Simulation summary

Al₃N₂P [No. 44] | GGA-PBE (remark: without LO-TO splitting) | maximum zone-center phonon frequency (no LO-TO splitting): 636 cm-1
Hf₅ZrN₆ [No. 12] | MACE-MPA-0 (machine-learned potential) (remark: without LO-TO splitting) | maximum zone-center phonon frequency (no LO-TO splitting): 487 cm-1
Ga5P2As3 [Imm2] | GGA-PBEsol (remark: without LO-TO splitting) | maximum zone-center phonon frequency (no LO-TO splitting): 363 cm-1
NiPdGe₂ [No. 31] | GGA-PBE (remark: without LO-TO splitting) | maximum zone-center phonon frequency (no LO-TO splitting): 256 cm-1
Ga₂AlAs₂Sb [No. 31] | PET-OMAD-S (machine-learned potential) (remark: without LO-TO splitting) | maximum zone-center phonon frequency (no LO-TO splitting): 353 cm-1
AlSnN₂Br [No. 119] | GGA-PBEsol (remark: without LO-TO splitting) | maximum zone-center phonon frequency (no LO-TO splitting): 826 cm-1
NaInF₄ [No. 166] | GGA-PBE (remark: without LO-TO splitting) | maximum zone-center phonon frequency (no LO-TO splitting): 454 cm-1
Ca2F3Cl [R3m] | GGA-PBE (remark: without LO-TO splitting) | maximum zone-center phonon frequency (no LO-TO splitting): 358 cm-1
BaSrZnAs₂ [No. 156] | GGA-PBEsol (remark: without LO-TO splitting) | maximum zone-center phonon frequency (no LO-TO splitting): 193 cm-1
Mg₂Zn₂STe₃ [No. 8] | GGA-PBEsol (remark: without LO-TO splitting) | maximum zone-center phonon frequency (no LO-TO splitting): 342 cm-1
HfPdBi [No. 107] | PET-OMat-S (machine-learned potential) (remark: without LO-TO splitting) | maximum zone-center phonon frequency (no LO-TO splitting): 149 cm-1
Fe₂CoNi [No. 47] | EAM (force field) (remark: without LO-TO splitting) | maximum zone-center phonon frequency (no LO-TO splitting): 297 cm-1